Crystal, Symmetry, Theory, Vibrational free energy (50 K) [meV/atom], Vibrational free energy (100 K) [meV/atom], Vibrational free energy (200 K) [meV/atom], Vibrational free energy (298 K) [meV/atom], Vibrational free energy (600 K) [meV/atom], Vibrational free energy (1000 K) [meV/atom]
AlGaZnTeSe₃, P1, r²SCAN+rVV10, 31, 26, 5, -26, -166, -410